amorphous gallium zinc oxide with an atomic Ga:Zn ratio of 5:1, O atom (neighbours Ga at 1.85 Å (which has 4 O), Ga at 1.86 Å (3 O), Ga at 1.89 Å (4 O); 2.87 Å from the defect) at an O vacancy holding one H (charge 0; as H on metal; the missing O was bonded to 3 Ga; nearest metals Ga at 1.6 Å, Ga at 1.7 Å, Ga at 2.3 Å, Ga at 3.3 Å and Ga at 3.4 Å)
functional: LAK on r2SCAN geometries
remark: not checked against measurements; a learned potential made the glass; this form is never the stable one in HSE06
Fermi contact coupling A_iso of ¹⁷O: -50.3 MHz
principal value of A(¹⁷O) with the smallest magnitude: -45.1 MHz
principal value of A(¹⁷O) with the second-largest magnitude: -45.1 MHz
largest-magnitude principal value of the ¹⁷O hyperfine tensor: -60.6 MHz

HfZrO4 in Pc, F on O's site next to Ti on Hf's site, polar orthorhombic phase, Hf and Zr in alternate (001) planes, charge +2, spin 1/2, on the O site with 1 Hf and 2 Zr at a mean 2.11 Å, about C1 symmetry, nucleus: O with 2 Hf at 2.06 to 2.11 Å and 1 Zr at 2.19 Å, 2.78 Å from the atom with the most spin
functional: r2SCAN on HSE06 geometries
remark: in a test radical the isotropic part was over 25% off the all-electron value
¹⁷O A_iso: -6.37 MHz
anisotropic part b of the ¹⁷O hyperfine interaction (A∥ = a_iso + 2b): -6.01 MHz

h-boron nitride in P63/mmc, Mg–vacancy complex (MgB–VN), at the measured lattice, charge -1, spin 1/2, about Cs symmetry, nucleus: Mg with 3 N at 1.91 to 2.34 Å, part of the defect, 2.36 Å from the atom with the most spin
functional: r2SCAN on HSE06 geometries
²⁵Mg quadrupolar coupling constant CQ: 18.0 MHz
atomic spin population (Voronoi partitioning): 0.083 electrons

an O vacancy near the interface of SiO2 on the polar faces of GaN, 6.1 Å into the amorphous SiO2 from interface 1, the Ga face, (0001), of GaN against SiO2, total charge 0, reaction: Si-Si + HF → Si-F + H-Si
functional: r²SCAN
remark: one path at one site in one model; may include a change elsewhere in the stack; only H's modes are counted; not checked against measurements
zero-point energy of the transition state minus that of the reactant state, with hydrogen: -0.157 eV
forward-barrier shift from zero-point motion with deuterium: -0.111 eV
ΔZPE of the reverse barrier with hydrogen: -0.109 eV
ZPE correction to the reverse activation energy (D): -0.077 eV
zero-point vibrational energy (ZPVE) correction to the energy of reaction, with H: -0.048 eV
zero-point energy correction to the reaction energy, with deuterium: -0.034 eV

hydroxylated (-111) face of monoclinic-phase HfO2 bearing 2.3 terminal and 2.3 bridging OH groups per square nanometer, surface O atom (bonded to 3 Hf, and to S of the adsorbate; 0.7 Å below the adsorbate-free surface's top heavy atom) beside intact adsorbed SOCl2, surface coverage 0.76 nm⁻²
functional: r2SCAN on r2SCAN+rVV10 geometries
remark: partly dissociated, with a bond stretched by over 18%; at best metastable, as a reacted form is lower
Bader effective charge of oxygen in the ground state: -1.33 e
Q_Bader of O (final state, incl. core-hole charge): -0.80 e

clean 4H-SiC(11-20) surface, C atom (in C2H6Ga; bonded to 3 H and Ga; one of 2 alike) of reacted GaMe3 (split into C2H6Ga (on C) and CH3 (on Si)), surface coverage 0.93 nm⁻²
functional: r2SCAN+rVV10
remark: other products may be lower
smallest bonded C–H distance: 1.09 Å
max. C-H bond distance: 1.10 Å
C-Ga bond distance: 1.97 Å
height relative to the topmost heavy atom of the surface before adsorption: 2.4 Å

amorphous InGaZnO4 of low density (5.24 g/cm³), hydroxyl's H at interstitial H (charge +1)
functional: HSE06 on r2SCAN geometries
remark: such values missed their lab check, which had only other elements; a learned potential made the glass; some sites aren't minima in HSE06; some sites include a lasting rearrangement of the glass
site-averaged ²H NMR quadrupolar coupling magnitude C_Q (5 sites whose oxygen is bonded to 1 indium and 1 gallium neighbours): 0.276 MHz
mean ²H abs(C_Q), 3 sites whose O is bonded to 3 Zn: 0.271 MHz

coherent rutile TiO2/GeO2 multilayer with periodic (101) stacking, P21/c phase, 3/1 cation-layer periodicity, no external stress
functional: PBEsol
remark: not checked against measurements
lowest optical phonon frequency ω(Γ) for the 48-atom cell with no LO-TO correction: 39 cm-1
frequency of the highest zone-center optical mode (48 atoms per cell, no LO/TO splitting): 797 cm-1

α-cristobalite SiO2(101) with 4.9 single silanols per nm², loss peak (mostly the O-H stretch of weakly hydrogen-bonded OH bonded to Si; the lower in wavenumber of 2 such) in the infrared difference spectrum (after less before, reacting groups only, field normal to the surface, 20 cm-1 line width) of the step O-HfCl3* + glycol → O-HfCl2(OCH2CH2OH)* + HCl (earlier: HfCl4 binds at O-H and loses Cl as HCl), 1.6 nm² cell
functional: r2SCAN+rVV10
remark: not checked against measurements; the product may have lower forms
IIR lost per cell (one line of equal height): 14 km/mol

OH⁻-induced cleavage of the In-O bond in the In(OH)2(H2O)-OSn(OH)3 cluster model of an In, Ga, Zn or Sn oxide (e.g. IGZO or ITO), in aqueous solution, 3 additional explicit water molecules, 1 M etchant, hydrolysis
functional: ωB97M-V/SMD//B3LYP-D4
remark: this method missed its lab check; includes the metal's uptake of water; the metal may hold too few waters; forms with a further bridge, which can be much lower, were left out
electronic energy of the transition state relative to the separated reactants (In-O breaks and H transfer): -174.4 kJ/mol

[Co(C6H6NO6)(H2O)2]⁻ in aqueous solution, distorted octahedral, quartet, ligand bound by 1 amine N and 3 carboxyl O; ligand, in any protonation state: nitrilotriacetate
functional: B3LYP-D4/C-PCM with no outer waters
maximum harmonic frequency ω_max: 3841 cm-1

amorphous mixed oxide of indium, gallium and zinc in the atomic proportions 3:1:1, In atom (bonded to 6 O; 3.40 Å from the defect) at interstitial H (charge +1; as a hydroxyl; nearest metals Zn at 2.4 Å, In at 2.6 Å, In at 2.7 Å, In at 2.8 Å and In at 3.4 Å)
functional: HSE06 on r2SCAN geometries
remark: such values missed their lab check, which had only other elements; a learned potential made the glass
C_Q(¹¹⁵In): 258 MHz